{"formula": "CsNiO2", "sg": "C2/c", "xc": "r2SCAN", "maximum local moment m_max [Bohr magnetons]": 1.60, "μ_0M_s [T]": 0.00}
{"formula": "FeSrSi₂O₆", "sg": "P1̄, triclinic", "xc": "r2SCAN+U", "maximum local moment m_max [Bohr magnetons]": 3.42, "μ_0M_s [T]": 0.00, "E(lowest non-FM order) − E(FM) [meV per magnetic atom]": -9}